First-principles data

PBEsol predicts that Hf2Ti2In in Pmmm (-2% biaxial strain in the (001) plane) (remark: doubtful) has an E<sub>strained</sub> − E<sub>unstrained</sub> of 6.773 meV atom⁻¹.
PBEsol gives Ga4Al4Sb5As3 in P3m1 (-0.75% biaxial strain in the (11-20) plane) an E<sub>strained</sub> − E<sub>unstrained</sub> of 1.120 meV atom⁻¹ and a mean in-plane stress σ<sub>∥</sub> (positive = tensile) of -0.881 GPa.
r2SCAN gives strontium orthostannate (Sr<sub>2</sub>SnO<sub>4</sub>) in P2<sub>1</sub>/c (uniaxially strained by -0.8% along [010]) an E<sub>strained</sub> − E<sub>unstrained</sub> of 0.491 meV atom⁻¹ and a uniaxial normal stress (compression negative) of -1.042 GPa.
r2SCAN+D3(BJ) gives C<sub>5</sub>H<sub>4</sub>N<sub>2</sub>Se<sub>2</sub> in P2<sub>1</sub>/m (+1% isotropic strain within the (010) plane) an E<sub>strained</sub> − E<sub>unstrained</sub> of 0.459 meV atom⁻¹ and a mean in-plane stress σ<sub>∥</sub> (positive = tensile) of 0.583 GPa.
PET-OMat-S (machine-learned potential) predicts that MoNb<sub>2</sub>P<sub>5</sub>Ta<sub>2</sub> in P-6m2 (uniaxially strained by -2.25% along [11-20]) has an E<sub>strained</sub> − E<sub>unstrained</sub> of 5.347 meV atom⁻¹ and a uniaxial normal stress (compression negative) of -5.035 GPa.
MACE-MPA-0 (machine-learned potential) gives HfPdSi<sub>4</sub>Zr<sub>2</sub> in Pm (uniaxially strained by +1.2% along [100]) an E<sub>strained</sub> − E<sub>unstrained</sub> of 1.191 meV atom⁻¹ and a uniaxial normal stress (compression negative) of 1.805 GPa.
HSEsol predicts that NiAg5In4 in C2/m (+2.4% biaxial strain in the (001) plane) (remark: doubtful) has an E<sub>strained</sub> − E<sub>unstrained</sub> of 7.020 meV atom⁻¹.
PET-OMAD-S (machine-learned potential) gives AlCo<sub>2</sub>Sn<sub>2</sub> in P-3m1 (+2% isotropic strain within the (10-10) plane) an E<sub>strained</sub> − E<sub>unstrained</sub> of 8.485 meV atom⁻¹ and a mean in-plane stress σ<sub>∥</sub> (positive = tensile) of 4.354 GPa.
rVV10 gives phosphorus (P) in R-3m (uniaxially strained by +1.2% along [0001]) an E<sub>strained</sub> − E<sub>unstrained</sub> of 0.231 meV atom⁻¹ and a uniaxial normal stress (compression negative) of 0.267 GPa.
SevenNet-l3i5 (machine-learned potential) predicts that ordered Cd<sub>0.2</sub>Zn<sub>0.8</sub>O in Immm (uniaxial strain ∥ [010]: +4.5%, transverse dimensions constant) has an E<sub>strained</sub> − E<sub>unstrained</sub> of 12.12 meV atom⁻¹ and a uniaxial normal stress (compression negative) of 7.224 GPa.
MACE-MPA-0 (machine-learned potential) gives AsCu<sub>3</sub>S<sub>3</sub>Se in Cm (-0.75% isotropic strain within the (010) plane) an E<sub>strained</sub> − E<sub>unstrained</sub> of 0.689 meV atom⁻¹ and a mean in-plane stress σ<sub>∥</sub> (positive = tensile) of -0.762 GPa.
PET-MAD-S 1.6+D3(BJ) (machine-learned potential) gives C<sub>4</sub>H<sub>5</sub>NO<sub>4</sub>S in P-1 (+2% isotropic strain within the (100) plane) an E<sub>strained</sub> − E<sub>unstrained</sub> of 0.440 meV atom⁻¹ and a mean in-plane stress σ<sub>∥</sub> (positive = tensile) of 0.315 GPa.
r2SCAN+D3(BJ) predicts that InGa7Te3Se5 in P3m1 (+1.5% biaxial strain in the (0001) plane) has an E<sub>strained</sub> − E<sub>unstrained</sub> of 3.552 meV atom⁻¹ and a mean in-plane stress σ<sub>∥</sub> (positive = tensile) of 1.452 GPa.
PBEsol predicts that Ga<sub>3</sub>Zn in P4/mmm (uniaxially strained by +1% along [110]) (remark: doubtful) has an E<sub>strained</sub> − E<sub>unstrained</sub> of 0.405 meV atom⁻¹.
r2SCAN gives N<sub>2</sub>Si in Pa-3 (-1.2% isotropic strain within the (001) plane) an E<sub>strained</sub> − E<sub>unstrained</sub> of 6.151 meV atom⁻¹ and a mean in-plane stress σ<sub>∥</sub> (positive = tensile) of -11.11 GPa.
PBEsol gives ordered Sn<sub>0.1875</sub>Ge<sub>0.75</sub>Si<sub>0.0625</sub> in R3m (+1.6% biaxial strain in (0001), no Poisson relaxation) an E<sub>strained</sub> − E<sub>unstrained</sub> of 5.806 meV atom⁻¹ and a mean in-plane stress σ<sub>∥</sub> (positive = tensile) of 2.255 GPa.
r2SCAN predicts that Ba5As3 in P63/mcm (+4.5% biaxial strain in the (0001) plane, other dimensions held) (remark: doubtful) has an E<sub>strained</sub> − E<sub>unstrained</sub> of 39.05 meV atom⁻¹.
r2SCAN+D3(BJ)-ATM gives dibarium trisilicate (Ba<sub>2</sub>Si<sub>3</sub>O<sub>8</sub>) in P2<sub>1</sub> (+0.75% isotropic strain within the (001) plane) an E<sub>strained</sub> − E<sub>unstrained</sub> of 0.587 meV atom⁻¹ and a mean in-plane stress σ<sub>∥</sub> (positive = tensile) of 0.794 GPa.
r2SCAN gives anatase (titanium dioxide) (+2.25% [001]/[110] shear strain) an E<sub>strained</sub> − E<sub>unstrained</sub> of 0.937 meV atom⁻¹ and a shear stress component of 1.182 GPa.
PBEsol predicts that Ni5AgIn9 in P31m (-1% biaxial strain in the (0001) plane) (remark: doubtful) has an E<sub>strained</sub> − E<sub>unstrained</sub> of 2.306 meV atom⁻¹.
PET-OMat-S (machine-learned potential) gives B<sub>2</sub>Ni<sub>4</sub>PdPt in Amm2 (-0.8% isotropic strain within the (001) plane) an E<sub>strained</sub> − E<sub>unstrained</sub> of 0.920 meV atom⁻¹ and a mean in-plane stress σ<sub>∥</sub> (positive = tensile) of -1.692 GPa.
PET-OMAD-S (machine-learned potential) predicts that LuPdAl in Pnma (-1.5% uniaxial strain along [001]) has an E<sub>strained</sub> − E<sub>unstrained</sub> of 1.339 meV atom⁻¹ and a uniaxial normal stress (compression negative) of -1.558 GPa.
PET-OMat-S (machine-learned potential) gives AuPd<sub>3</sub>Y<sub>2</sub> in P4mm (uniaxially strained by +1% along [100]) an E<sub>strained</sub> − E<sub>unstrained</sub> of 0.232 meV atom⁻¹ and a uniaxial normal stress (compression negative) of 0.377 GPa.
PET-OMat-S (machine-learned potential) predicts that O<sub>8</sub>SrTiV<sub>2</sub> in P-3m1 (+3.6% isotropic strain within the (11-20) plane) has an E<sub>strained</sub> − E<sub>unstrained</sub> of 13.28 meV atom⁻¹ and a mean in-plane stress σ<sub>∥</sub> (positive = tensile) of 3.770 GPa.
Stillinger-Weber (force field) gives CdHg<sub>4</sub>SeTe<sub>4</sub> in Imm2 (-2% isotropic strain within the (001) plane) an E<sub>strained</sub> − E<sub>unstrained</sub> of 4.470 meV atom⁻¹ and a mean in-plane stress σ<sub>∥</sub> (positive = tensile) of -1.104 GPa.
PET-OMat-S (machine-learned potential) predicts that Fe<sub>13</sub>Ni in Amm2 (-0.75% isotropic strain within the (100) plane) has an E<sub>strained</sub> − E<sub>unstrained</sub> of 1.292 meV atom⁻¹ and a mean in-plane stress σ<sub>∥</sub> (positive = tensile) of -2.751 GPa.
MACE-MPA-0 (machine-learned potential) gives AuMn<sub>3</sub>N in P-4m2 (+3% biaxial strain in (110), no Poisson relaxation) an E<sub>strained</sub> − E<sub>unstrained</sub> of 19.67 meV atom⁻¹ and a mean in-plane stress σ<sub>∥</sub> (positive = tensile) of 7.796 GPa.
MACE-MPA-0 (machine-learned potential) predicts that zircon-type scandium vanadate in I4<sub>1</sub>/amd (+3% isotropic strain within the (110) plane) has an E<sub>strained</sub> − E<sub>unstrained</sub> of 13.29 meV atom⁻¹ and a mean in-plane stress σ<sub>∥</sub> (positive = tensile) of 5.600 GPa.
PET-OMat-S+D3(BJ) (machine-learned potential) predicts that CsN<sub>2</sub>V in Fd-3m (uniaxially strained by -1% along [110]) has an E<sub>strained</sub> − E<sub>unstrained</sub> of 0.624 meV atom⁻¹ and a uniaxial normal stress (compression negative) of -1.146 GPa.
SevenNet-l3i5 (machine-learned potential) predicts that Au<sub>3</sub>Cu in Pmmn (+1.6% biaxial strain in (001), no Poisson relaxation) has an E<sub>strained</sub> − E<sub>unstrained</sub> of 7.108 meV atom⁻¹ and a mean in-plane stress σ<sub>∥</sub> (positive = tensile) of 4.068 GPa.
r2SCAN gives CdP<sub>4</sub>SeTl<sub>4</sub> in R3m (uniaxially strained by +3.6% along [1-100]) an E<sub>strained</sub> − E<sub>unstrained</sub> of 7.394 meV atom⁻¹ and a uniaxial normal stress (compression negative) of 2.452 GPa.
r2SCAN predicts that BrCdCl<sub>2</sub>Rb in P4/mmm (uniaxially strained by +2% along [001]) has an E<sub>strained</sub> − E<sub>unstrained</sub> of 1.535 meV atom⁻¹ and a uniaxial normal stress (compression negative) of 0.926 GPa.